When the etch step (*N)SiF3 + *Si-F → *N-*Si + SiF4(g), where the two that stay were already bonded before the step (SiF4 leaving, with a neighbour's F; once the site has reacted with 2 HF) on β-Si3N4(0001) surface terminated with 6.0 F and 6.0 NH per nm² (1.50 nm² surface cell) is calculated with RPBE//r2SCAN+rVV10 (remark: r2SCAN+rVV10 missed its lab check on barriers; a higher saddle may lie on the way; the saddle covers only part of the step), the activation barrier is 2.15 eV and the overall barrier (largest rise from any state to a later one, desorption included) is 2.15 eV.
When the etch step (*Si)GeH2(OH) + HF(g) → *SiH + GeH2F(OH)(g) (HF breaking the last Ge-Si back bond) on Si(111) with a full layer of H, one on each top Si atom (1.15 nm² surface cell) is calculated with RPBE//r2SCAN+rVV10 (remark: r2SCAN+rVV10 missed its lab check on barriers), the activation barrier (from the adsorbed state) is 1.94 eV, the transition-state energy (relative to the separated reactants) is 1.65 eV and the reverse barrier (from the adsorbed products) is 1.97 eV.
We ran ωB97M-V//r2SCAN+rVV10 on the reaction O-H* + SiH3(NiPr2) → O-SiH3* + HNiPr2 (SiH3(NiPr2) = (diisopropylamino)silane) on amorphous SiO2 with a methylated surface, used as a model of SiOCH, having 2.8 Si-CH3 and 1.4 OH per square nanometer (1.45 nm² supercell) (remark: r2SCAN+rVV10 missed its lab check on barriers; one patch of a glass that a learned potential made; the slab may have a lower form) and found that its activation barrier (from the adsorbed state) is 0.34 eV and its transition-state energy (relative to the separated reactants) is -0.46 eV.
When the reaction SiH2* → Si* + H2(g) (elimination from an adsorbed fragment; the group's H leaves with one of its own H atoms) bridging neighbouring atoms of two dimers in one row (Ge and Ge) on otherwise H-covered Si(001)-2×1, with its top layer of Ge (2.36 nm² cell) is calculated with rev-vdW-DF2//r2SCAN+rVV10 (remark: not checked against measurements), the activation barrier is 1.86 eV and the reverse barrier (from the adsorbed products) is 0.88 eV.
When the reaction Si-C + NH3 → Si-NH2 + H-C of one molecule with one Si-C bond in amorphous SiOC (9 at.% C, no H, modeled as Si42C10O64) (at one 1.96 Å bond picked for a low product, with the attacked Si bonded to 3 O and 1 C, and the leaving C to 4 Si at angles of 105°, 106° and 127° to the bond) is calculated with rev-vdW-DF2 on r2SCAN+rVV10 geometries (remark: barely checked against measurements; the glass is a bond-switching model; other bonds change too; probably about 0.2 eV too low, to judge by coupled cluster on molecules; the highest of 3 saddles; includes the molecule's move from another atom, where it may react more easily; a higher saddle may lie on the way), the activation barrier (from the molecule's lowest state beside the bond) is 2.46 eV.
We ran HSE06-D3(BJ)//r2SCAN+rVV10 on the reaction C6H11* + H2O → C6H12O + H* at a full inhibitor layer of 3-hexyne (bound by hexyne + H* → C6H11*; 3.0 per nm²) on hydroxylated monoclinic ZrO2(-111) facet bearing 4.5 bridging OH groups per square nanometer (1.33 nm² supercell) (remark: r2SCAN+rVV10 missed its lab check on layers' densities and losses; a higher saddle may lie on the way) and found that its activation barrier (from the adsorbed state) is 2.82 eV and its transition-state energy (relative to the separated reactants) is 1.63 eV.
We ran RPBE//r2SCAN+rVV10 on the etch step *Al + *NH2 + HF(g) + H2O(g) → *Al-F + H2O(g) + NH3(g) (HF turning NH2 into NH3, with H2O as the proton's relay) on AlN(0001), with NH2 on three in four of the top Al atoms and NH3 on the rest (1.00 nm² cell) (remark: not checked against measurements; the polar slab has an unscreened field) and found that its activation barrier (from an intermediate) is 1.93 eV, its transition-state energy (relative to the separated reactants) is 1.30 eV and its reverse barrier (from an intermediate) is 0.42 eV.
When the reaction SiCl2(g) → SiCl2* (addition to dangling bonds; the Si atom bridges the two sites) at two neighbouring top atoms (bare C and bare C) on otherwise H-covered (000-1) surface of 4H-SiC (0.98 nm² surface cell) is calculated with r2SCAN+rVV10 (remark: this method missed its lab check on barriers; a spin crossing wasn't calculated; no saddle was found), the activation barrier (from the start of the path) is 0.00 eV.
We ran RPBE//r2SCAN+rVV10 on the reaction OH* + CF3COOH → O2CCF3* + H2O (surface group's replacement) on hydroxylated monoclinic-phase HfO2 (-111), OH site density 2.3 per nm² terminal plus 2.3 per nm² bridging (1.31 nm² surface cell) (remark: not checked against measurements; a barrierless path may exist; a higher saddle may lie on the way; the saddle covers only a later part of the step; the saddle may be that of another motion) and found that its activation barrier (from the start of the path) is 0.06 eV, its transition-state energy (relative to the separated reactants) is -0.57 eV, its reverse barrier (from the adsorbed products) is 0.32 eV and its overall barrier (largest rise from any state to a later one, desorption included) is 0.41 eV.
When the reaction SiMe3Cl → SiMe3* + Cl* (dissociative adsorption) on clean α-Al2O3(0001) surface (1.37 nm² surface cell) is calculated with rev-vdW-DF2//r2SCAN+rVV10 (remark: r2SCAN+rVV10 missed its lab check on barriers), the activation barrier (from the adsorbed state) is 1.22 eV, the transition-state energy (relative to the separated reactants) is 0.22 eV and the reverse barrier is 1.78 eV.
We ran rev-vdW-DF2//r2SCAN+rVV10 on the ligand transfer O* + SOCl2 → O-SOCl* + Cl*, which hands Cl to a top Ga atom (originally bonded to 3 O) on pristine β-Ga2O3(010) (1.37 nm² surface cell) (remark: not checked against measurements; a barrierless path may exist; the surface is metastable, as it has a lower form) and found that its activation barrier (from the adsorbed state) is 0.01 eV, its transition-state energy (relative to the separated reactants) is -1.08 eV and its reverse barrier is 1.52 eV.